First-principles data

Compound & Symmetry & System & Theory & Remark & Result \\
\hline
TiSiCSn & R3m, No. 160 & - & DFT (PBE) & - & density of states within about 0.2 eV of the Fermi energy 0.620 states/eV per atom; avg. Fermi velocity v_F 2.521 10⁵ m/s; spin polarisation in the vicinity of the Fermi level 28.13 %; largest on-site spin moment 0.382 μB \\
ZrCd₃ & Pm-3m, No. 221 & - & DFT-LDA & - & density of states within about 0.2 eV of the Fermi energy 0.765 states/eV per atom; avg. Fermi velocity v_F 4.052 10⁵ m/s \\
LiPtCd2 & Fm-3m & - & optB86b-vdW & - & density of states within about 0.2 eV of the Fermi energy 0.325 states/eV per atom; avg. Fermi velocity v_F 10.26 10⁵ m/s \\
Hf3TiSe4Te4 & - & sheet & rSCAN & - & density of states within about 0.2 eV of the Fermi energy 0.176 states/eV per atom \\
Ge₂Ga₂Te₅ & P-3m1, No. 164 & -0.8% (0001) biaxial strain & rev-vdW-DF2 & doubtful & density of states within about 0.2 eV of the Fermi energy 0.404 states/eV per atom; energy relative to the unstrained structure 0.899 meV per atom \\
ordered Cd₀.₈Zn₀.₂O & I4/mmm, No. 139 & - & DFT (PBE) & doubtful & density of states within about 0.2 eV of the Fermi energy 0.050 states/eV per atom \\
Ti3MoSi3Ge & Pmm2 & +1.6% biaxial strain in the (100) plane & r2SCAN meta-GGA & - & density of states within about 0.2 eV of the Fermi energy 0.525 states/eV per atom; energy relative to the unstrained structure 4.890 meV per atom; average in-plane normal stress (+ tensile, − compressive) 3.197 GPa \\
IrPt₃Si₄ & Pm, No. 6 & +4.5% shear deformation between [001] and [010] & DFT (PBE) & - & density of states within about 0.2 eV of the Fermi energy 0.249 states/eV per atom; energy relative to the unstrained structure 9.763 meV per atom; τ_shear 4.564 GPa \\
ordered CoNiSi₀.₅Ge₁.₅ & Pm, No. 6 & - & DFT (PBEsol) & - & density of states within about 0.2 eV of the Fermi energy 0.356 states/eV per atom \\
ordered PbSi₁.₅Ge₁.₅C & R3m, No. 160 & - & DFT (PBEsol) & - & density of states within about 0.2 eV of the Fermi energy 0.211 states/eV per atom \\
PtPd₂ & P-3m1, No. 164 & lattice fixed to that of PtNi₂ & DFT (PBE) & - & density of states within about 0.2 eV of the Fermi energy 1.399 states/eV per atom; avg. Fermi velocity v_F 4.069 10⁵ m/s \\
Ni4AgCuSn2 & R-3m & - & r2SCAN meta-GGA & - & density of states within about 0.2 eV of the Fermi energy 0.493 states/eV per atom \\
PtSi & F-43m & at 12 GPa & RPBE & - & density of states within about 0.2 eV of the Fermi energy 0.394 states/eV per atom; avg. Fermi velocity v_F 9.696 10⁵ m/s \\
Pd2Si3 & P-3m1 & - & DFT (PBE) & - & density of states within about 0.2 eV of the Fermi energy 0.479 states/eV per atom \\
Hf₄Al₂CN & P-3m1, No. 164 & - & DFT (PBEsol) & - & density of states within about 0.2 eV of the Fermi energy 0.360 states/eV per atom \\
NiAs-type palladium monoantimonide & - & - & DFT (PBEsol) & - & density of states within about 0.2 eV of the Fermi energy 0.461 states/eV per atom; avg. Fermi velocity v_F 7.578 10⁵ m/s; polarization-averaged intraband plasma energy 6.780 eV; intraband plasma frequency ω_p (E ∥ ab) 6.853 eV; ħω_p,c 6.632 eV; ⟨ρλ⟩ (orientational average) 10.14 10⁻¹⁶ Ω m² \\
ordered Rb₀.₅Li₀.₅Au & P4/mmm, No. 123 & - & BLYP & - & density of states within about 0.2 eV of the Fermi energy 0.163 states/eV per atom \\
NdNi₃C & Pm-3m, No. 221 & - & DFT (PBEsol) & - & density of states within about 0.2 eV of the Fermi energy 1.875 states/eV per atom; spin polarisation in the vicinity of the Fermi level 65.18 %; largest on-site spin moment 2.896 μB \\
WReSe₄ & Cm, No. 8 & - & PBE+D3(BJ) & - & density of states within about 0.2 eV of the Fermi energy 0.383 states/eV per atom \\
MoReTe₄ & P-6m2, No. 187 & at 2 GPa & r2SCAN+rVV10 & - & density of states within about 0.2 eV of the Fermi energy 0.319 states/eV per atom; spin polarisation in the vicinity of the Fermi level 79.32 % \\
collapsed tetragonal calcium iron arsenide & - & -2.4% (110) biaxial strain & DFT (PBEsol) & - & density of states within about 0.2 eV of the Fermi energy 0.484 states/eV per atom; energy relative to the unstrained structure 13.41 meV per atom; average in-plane normal stress (+ tensile, − compressive) -5.854 GPa \\
ordered CuS₀.₇₅Se₀.₂₅ & P3m1, No. 156 & - & PBEsol+D3(BJ) & - & density of states within about 0.2 eV of the Fermi energy 0.834 states/eV per atom \\
Zr2CoAg & Amm2 & - & DFT-LDA & - & density of states within about 0.2 eV of the Fermi energy 0.860 states/eV per atom; avg. Fermi velocity v_F 2.154 10⁵ m/s \\
MnAl & Pm-3m & on the lattice of MnPt & WC & doubtful & density of states within about 0.2 eV of the Fermi energy 1.015 states/eV per atom; avg. Fermi velocity v_F 2.904 10⁵ m/s; spin polarisation in the vicinity of the Fermi level -20.42 % \\